Calculated properties

According to r2SCAN meta-GGA, an ordered alloy with Be on 1 of 16 Cu sites in Cu (Fm-3m) (neutral Cu15Be cell of symmetry Im-3m) (remark: good to about 1 Å³) has a volume change per Be atom relative to the pure host of -2.9 Å³.